Simulation summary

Crystal; Symmetry; Method; D(EF) [per eV per atom]
BaAg2Zn3; P6/mmm; r²SCAN; 0.48